Calculated properties

With HSE06@PBE, we obtain for an ultrathin sheet of SnS₂ (strained +2% along both in-plane axes) a valence band maximum below the vacuum level of 7.5 eV.
With DFT-PBEsol, we obtain for an ultrathin sheet of InCl₃ (lattice parameters set to InBr₃ values) a valence band maximum below the vacuum level of 8.2 eV.
Calculations on an ultrathin sheet of ordered PtS₀.₅Se₁.₅ (lattice parameters set to Ge₂SSe₃ values) with DFT (LDA) (remark: doubtful) yield a valence band maximum below the vacuum level of 5.9 eV.
Calculations on an ultrathin sheet of SnGeS₃ with DFT-PBEsol yield a valence band maximum below the vacuum level of 5.5 eV.